DFT results

r2SCAN+rVV10 predicts that calcite-type indium orthoborate has a GH of 78.17 GPa, a modulus of elasticity (Hill average) of 204.8 GPa, an elastic stiffness constant C11 of 344.6 GPa, an elastic stiffness constant C12 of 148.5 GPa and an elastic stiffness constant C13 of 124.0 GPa.